Simulation summary

According to GGA-PBEsol, a neutral Ga vacancy defect (site 4 of 4) in Ga₄Al₃As₇ (Cm, no. 8) (42-atom host supercell) (remark: doubtful) has a total spin moment per cell of 1 μ_B.
At the GGA-PBEsol level, a neutral C interstitial in C5Si (P3m1) (under +0.75% of biaxial strain in the (0001) plane ({111} on the underlying cubic axes), 54-atom cell) (remark: doubtful) shows a total spin moment per cell of 0.324 μ_B and a largest atomic spin magnetic moment of 0.108 μ_B.
At the LDA (VWN) level, a neutral Rh vacancy defect in B2 ScRh (Pm-3m, no. 221) (32-atom host supercell) (remark: doubtful) shows a total spin moment per cell of 0.000 μ_B and a largest atomic spin magnetic moment of 0.000 μ_B.
According to vdW-DF-cx, O incorporated on the Cl sublattice in HfNCl (R-3m, no. 166) (25% O-doped, at a (0001) biaxial strain of +1.6% (ordered structure's axes)) has a total spin moment per cell of 1 μ_B and a largest atomic spin magnetic moment of 0.314 μ_B.